Computed values

crystal; symmetry; case; functional; remark; ²⁵Mg isotropic hyperfine coupling constant [MHz]; b(²⁵Mg) = (A∥ − a)/2 [MHz]
monoclinic zirconium oxide; P21/c; magnesium substitutional on zirconium adjacent to an oxygen vacancy defect, charge -1, spin 1/2, on the O site with 3 Zr at a mean 2.09 Å, about C1 symmetry, nucleus: Mg with 6 O at 2.04 to 2.36 Å, part of the defect, 4.22 Å from the atom with the most spin; r²SCAN on HSE06 geometries; the isotropic part lacks core polarization; -2.30; -0.33
zinc(II) oxide; -; magnesium substitutional on zinc adjacent to a tin substitutional on zinc, charge +1, spin 1/2, about Cs symmetry, nucleus: Mg with 4 O at 1.94 to 2.02 Å, part of the defect, 3.3 Å from the atom with the most spin; HSE06; "probably depends on the cell's size; the isotropic part lacks core polarization"; -2.92; -0.09
aluminum nitride; -; beryllium substitutional on aluminum adjacent to a magnesium substitutional on aluminum, charge -1, spin 1/2, about Cs symmetry, nucleus: Mg with 4 N at 1.98 to 2.20 Å, part of the defect, 2.2 Å from the atom with the most spin; PBEsol on HSE06 geometries; the isotropic part lacks core polarization; 3.07; -1.71
magnesia; -; silver substitutional on magnesium, charge +1, spin 1, about Oh symmetry, nucleus: Mg with 6 O at 2.08 to 2.13 Å, 3.01 Å from the atom with the most spin, mean of 12 alike; r²SCAN on HSE06 geometries; the isotropic part lacks core polarization; 0.52; -0.09
monoclinic hafnium dioxide; P21/c; magnesium substitutional on hafnium adjacent to a tantalum substitutional on hafnium, charge -2, spin 1/2, about C1 symmetry, nucleus: Mg with 6 O at 2.04 to 2.26 Å, part of the defect, 3.15 Å from the atom with the most spin; r²SCAN on HSE06 geometries; the isotropic part lacks core polarization; -0.93; -0.13
β-Ga2O3; C2/m; Mg on Ga's site next to N on O's site, charge +3, spin 1/2, on the O site with 3 Ga at a mean 1.91 Å and the Ga site with 6 O at a mean 2.00 Å, about C1 symmetry, nucleus: Mg with 5 O at 1.93 to 2.17 Å, part of the defect, 2.62 Å from the atom with the most spin; r²SCAN on HSE06 geometries; the isotropic part lacks core polarization; 0.35; 0.16
wurtzite GaN; P63mc; Fe on Ga's site next to Mg on Ga's site, charge 0, spin 2, about Cs symmetry, nucleus: Mg with 4 N at 2.02 to 2.14 Å, part of the defect, 3.15 Å from the atom with the most spin; r²SCAN on HSE06 geometries; the isotropic part lacks core polarization; -0.66; -0.12
diamond (carbon); -; magnesium on a lattice site adjacent to tin on a lattice site, charge -1, spin 1/2, about C1 symmetry, nucleus: Mg with 9 C at 1.82 to 2.07 Å and 1 Sn at 2.30 Å, part of the defect, 1.82 Å from the atom with the most spin; DD-PBE0 on HSE06 geometries; the isotropic part lacks core polarization; 3.17; -0.31
zinc-blende boron nitride; -; magnesium substitutional on boron, charge 0, spin 1/2, about C3v symmetry, nucleus: Mg with 4 N at 1.82 to 1.87 Å, part of the defect, 1.87 Å from the atom with the most spin; r²SCAN on HSE06 geometries; the isotropic part lacks core polarization; 5.52; -2.70
α-Al2O3; R-3c; Mg on Al's site next to Mg on Al's site, charge -1, spin 1/2, about C1 symmetry, nucleus: Mg with 6 O at 1.91 to 2.29 Å, part of the defect, 2.29 Å from the atom with the most spin; r²SCAN on HSE06 geometries; the isotropic part lacks core polarization; 1.98; -0.36
rutile TiO2; P42/mnm; F on O's site next to Mg on Ti's site, charge 0, spin 1/2, about C1 symmetry, nucleus: Mg with 1 F at 2.01 Å and 5 O at 2.02 to 2.06 Å, part of the defect, 2.06 Å from the atom with the most spin; HSE06; "this charge is never the stable one; the isotropic part lacks core polarization"; 2.53; -0.28
bixbyite In2O3; Ia-3; Mg on In's site next to N on O's site, charge +1, spin 1/2, on the In site with 6 O at a mean 2.19 Å, about C1 symmetry, nucleus: Mg with 5 O at 2.02 to 2.12 Å and 1 N at 2.34 Å, part of the defect, 2.34 Å from the atom with the most spin; PBEsol on HSE06 geometries; the isotropic part lacks core polarization; 2.61; -0.24